{"compound": "gas-phase oxidative addition of PH3 to the cyclooctadiene complex Pt(CH3)2(cod), yielding PtH(CH3)2(PH2)(cod)", "system": "cod: 1,5-cyclooctadiene", "method": "PBE0-D3(BJ)//ωB97X-D3(BJ)", "remark": "the same calculation in ωB97M-V missed its lab check on transition metals' reaction enthalpies; a species has a lower, rearranged form; the path may end in a higher isomer of the product", "ΔrH(298 K) [kJ mol⁻¹]": 38.0}
{"compound": "the gas-phase ligand exchange Pt(acac)2 + SiH2Cl2 → PtH(acac) + SiHCl2OC(CH3)(CHC(CH3)(O))", "system": "acac: acetylacetonate", "method": "ωB97M-V//ωB97X-D3(BJ)", "remark": "not checked against measurements", "ΔrH(298 K) [kJ mol⁻¹]": 79.0, "reaction free energy ΔG at 100 °C and 1 bar [kJ mol⁻¹]": 58.5, "reaction free energy ΔG at 200 °C and 1 bar [kJ mol⁻¹]": 53.0, "reaction free energy ΔG at 300 °C and 1 bar [kJ mol⁻¹]": 47.4, "reaction free energy ΔG at 400 °C and 1 bar [kJ mol⁻¹]": 41.8}
{"compound": "the gas-phase oxidative addition Ir(MeCp) + H2S → IrH(MeCp)(SH)", "method": "CCSD(T)//ωB97X-D3(BJ)", "remark": "the same calculation in ωB97M-V missed its lab check on transition metals' reaction enthalpies; strong spin-orbit coupling is left out", "ΔrH(298 K) [kJ mol⁻¹]": -381.3}
{"compound": "gas-phase formation of NbH3F2 and SiH3F from NbH2F3 and SiH4 via ligand exchange", "method": "r²SCAN-D4//ωB97X-D3(BJ)", "remark": "not checked against measurements", "ΔrH(298 K) [kJ mol⁻¹]": 20.7}